zincblende indium phosphide (F4̄3m), N–P defect pair (N_P–P_In), charge +1, spin 1/2, about C3v symmetry, nucleus: P with 4 In at 2.55 to 2.56 Å, 3.71 Å from the atom with the most spin, mean of 3 alike
functional: HSE06
remark: this charge is never the stable one; the isotropic part lacks core polarization
smallest-magnitude principal value of the ³¹P hyperfine tensor: 0.76 MHz
middle principal phosphorus-31 HFC value by magnitude: 0.88 MHz
³¹P A-tensor principal component of greatest magnitude: 28.3 MHz

zincblende gallium phosphide, Mg–Zn defect pair (Mg_Ga–Zn_Ga), charge -1, spin 1/2, about Cs symmetry, nucleus: P with 3 Ga at 2.34 to 2.36 Å and 1 Zn at 2.40 Å, 3.68 Å from the atom with the most spin
functional: HSE06
remark: probably depends on the cell's size; the isotropic part lacks core polarization
smallest-magnitude principal value of the ³¹P hyperfine tensor: 33.6 MHz
middle principal phosphorus-31 HFC value by magnitude: 35.7 MHz
³¹P A-tensor principal component of greatest magnitude: 201 MHz